Formula & Case & Theory & Remark & Electron affinity (EA) [eV] \\
\hline
ordered In$_{0.5}$Ga$_{0.5}$O & sheet & PBE0@PBE & doubtful & 6.0 \\
BiOCl & sheet & HSE06@PBE & - & 4.2 \\